Calculated properties

At the PBEsol level, grain boundary diffusion of Si along the Σ5 (310)[001] symmetric tilt grain boundary in fcc Ir (remark: the same calculation in r2SCAN missed its lab check) shows an energy of substitutional Si above the most favourable Si configuration there of 0.00 eV, a relative energy of the substitutional Si–vacancy pair on Ir sites, referenced to the most stable Si state there of 1.40 eV and a relative energy of the Si interstitial or interstitialcy, referenced to the most stable Si state there of 0.03 eV.
According to r2SCAN, Si diffusion along the Σ3 (110) twist grain boundary in bcc W (remark: this method missed its lab check) has an energy of substitutional Si above the most favourable Si configuration there of 0.00 eV and a relative energy of the substitutional Si–vacancy pair on W sites, referenced to the most stable Si state there of 2.60 eV.